First-principles data

bare tungsten(110), tetrakis(dimethylamido)molybdenum adsorbed on a full inhibitor layer of butanethiol (bound by BuSH → C4H9* + S* + ½ H2; 2.7 per nm²), less one molecule per cell,, 1.48 nm² cell; transition-state theory on optB88-vdW//r²SCAN+rVV10 (remark: not checked against measurements; it binds more strongly between the inhibitors; its electronic state is in doubt; rates may be too high at low temperature; with estimated vibrations); Arrhenius parameter Ea of molecular desorption at 250 °C: 1.28 eV; decadic logarithm of the molecular desorption rate constant in s⁻¹ at 150 °C: 3.4; decadic logarithm of the molecular desorption rate constant in s⁻¹ at 250 °C: 6.3; decadic logarithm of the molecular desorption rate constant in s⁻¹ at 350 °C: 8.3
amorphous SiO2 surface bearing 4.1 OH groups per nm², Mo(CO)6 adsorbed on a full inhibitor layer of bis(dimethylamino)dimethylsilane (bound by SiMe2(NMe2)2 + H* → SiC4H12N* + C2H7N; 2.1 per nm²), less one molecule per cell,, 1.45 nm² cell; transition-state theory on HSE06-D3(BJ)//r²SCAN+rVV10 (remark: not checked against measurements; one patch of a glass that a learned potential made; the reference layer relaxed to a lower form; the slab has a lower form; with estimated vibrations); Arrhenius parameter Ea of molecular desorption at 250 °C: 0.57 eV; decadic logarithm of the molecular desorption rate constant in s⁻¹ at 150 °C: 9.6; decadic logarithm of the molecular desorption rate constant in s⁻¹ at 250 °C: 10.9; decadic logarithm of the molecular desorption rate constant in s⁻¹ at 350 °C: 11.8